Simulation summary

Within HSE12, MAX-phase Hf2AlC is found to have a computed band gap Eg of 0.0 eV.
Va_Au^{0} in intermetallic SrAuBi in P6_3mc (24-atom cell, from the pure elements) was studied in DFT (r2SCAN) (remark: doubtful), where its E_form equals 0.6 eV.
Within DFT (r2SCAN), the (010) surface of intermetallic Pd3CuZn in Cmcm (8.3 Å film) (remark: doubtful) is found to have a work function φ of 4.8 eV.
Within rVV10, the manganese aluminum silicide MnAlSi in I4mm is found to have a mean atomic volume of 12 A^3/atom.